Calculated properties

According to DFT-HSE06, Y2RuNiZn (Imm2, No. 44) (+1% isotropic strain within the (001) plane) has a D(E) averaged from about 0.2 eV below to about 0.2 eV above E_F of 0.469 states/eV per atom, a ΔE vs. the undeformed cell of 2.079 meV/atom and a mean in-plane stress σ_∥ (positive = tensile) of 1.575 GPa.

At the r2SCAN-L level, Sc2N (I41/amd, No. 141) shows a D(E) averaged from about 0.2 eV below to about 0.2 eV above E_F of 0.978 states/eV per atom.

According to DFT-PBEsol, TiIr7 (Fm-3m, No. 225) (-1% isotropic strain within the (001) plane) has a D(E) averaged from about 0.2 eV below to about 0.2 eV above E_F of 0.603 states/eV per atom, a ΔE vs. the undeformed cell of 5.871 meV/atom and a mean in-plane stress σ_∥ (positive = tensile) of -6.798 GPa.

According to DFT-PBEsol, NiBi2 (C2/m, No. 12) (uniaxial [001] strain of +2.4%, laterally clamped) has a D(E) averaged from about 0.2 eV below to about 0.2 eV above E_F of 0.468 states/eV per atom, a ΔE vs. the undeformed cell of 3.716 meV/atom and a uniaxial stress σ (positive in tension) of 2.054 GPa.

At the HISS level, SrNbO3 (P4/mbm, No. 127) shows a D(E) averaged from about 0.2 eV below to about 0.2 eV above E_F of 0.214 states/eV per atom.

According to DFT-PBEsol, LaPt5P (P4/mmm, No. 123) has a D(E) averaged from about 0.2 eV below to about 0.2 eV above E_F of 0.359 states/eV per atom, a Hill shear modulus of 41.81 GPa, a Hill Young's modulus E_H of 116.9 GPa, a C11 of 252.1 GPa, a C12 of 207.3 GPa and a C13 of 131.8 GPa.

According to DFT-r2SCAN, TaW (Pmm2, No. 25) (remark: doubtful: the average over energy may be far from the value at the Fermi level itself, and can even change the other way) has a D(E) averaged from about 0.2 eV below to about 0.2 eV above E_F of 0.861 states/eV per atom.

At the r2SCAN+SOC level, TiTa2C2 (Immm, No. 71) (fixed HfTa2C2 cell) shows a D(E) averaged from about 0.2 eV below to about 0.2 eV above E_F of 0.354 states/eV per atom.

At the DFT-r2SCAN level, Y3Fe2Cd (P4/mmm, No. 123) (fixed Y3Fe2Zn cell) (remark: doubtful: it relaxed to a cell whose proportions differ from the given one's by over 8%) shows a D(E) averaged from about 0.2 eV below to about 0.2 eV above E_F of 0.869 states/eV per atom, a spin polarisation in the vicinity of the Fermi level of -13.95 % and a highest spin magnetic moment among all atomic sites of 2.722 μ_B.

According to DFT-PBEsol, AuSnSb (Pmn21) has a D(E) averaged from about 0.2 eV below to about 0.2 eV above E_F of 0.379 states/eV per atom, a Hill shear modulus of 24.21 GPa, a Hill Young's modulus E_H of 65.93 GPa, a direction-averaged Drude plasma frequency of 4.833 eV, an orientation-averaged ρλ product of 16.59 10⁻¹⁶ Ω m² and a Poisson's ratio (Hill) of 0.361.

According to HISS, La2RhPd (Amm2, No. 38) has a D(E) averaged from about 0.2 eV below to about 0.2 eV above E_F of 0.549 states/eV per atom and a mean Fermi speed of 5.131 10⁵ m/s.

According to TPSS, ZrAl2Ga (P4/mmm, No. 123) (fixed ZrZn2Ga cell) has a D(E) averaged from about 0.2 eV below to about 0.2 eV above E_F of 0.440 states/eV per atom and a mean Fermi speed of 7.253 10⁵ m/s.

At the rev-vdW-DF2 level, platinum ditelluride (PtTe2) (P-3m1, No. 164) (-1.6% isotropic strain within the (0001) plane) shows a D(E) averaged from about 0.2 eV below to about 0.2 eV above E_F of 0.428 states/eV per atom, a mean Fermi speed of 5.193 10⁵ m/s, a ΔE vs. the undeformed cell of 6.091 meV/atom and a mean in-plane stress σ_∥ (positive = tensile) of -2.335 GPa.

At the DFT-HSE06 level, MgZnIn (P-62m, No. 189) (fixed MgZnAl cell) shows a D(E) averaged from about 0.2 eV below to about 0.2 eV above E_F of 0.306 states/eV per atom.

According to HSE12, RuRhPtAl3 (Amm2) (+3% biaxial strain in the (001) plane) has a D(E) averaged from about 0.2 eV below to about 0.2 eV above E_F of 0.153 states/eV per atom, a ΔE vs. the undeformed cell of 28.42 meV/atom and a mean in-plane stress σ_∥ (positive = tensile) of 10.67 GPa.

According to DFT-PBEsol, Pd6Ag2B (Fm-3m, No. 225) (remark: doubtful) has a D(E) averaged from about 0.2 eV below to about 0.2 eV above E_F of 0.444 states/eV per atom.